Task: estimate the r2SCAN result for Ca2HfTiAs4 [P2/m].
Answer: absorption of a small sphere in water (400 to 700 nm) 14 μm²/μm³ and absorption of a small sphere in water (700 to 1350 nm) 5.3 μm²/μm³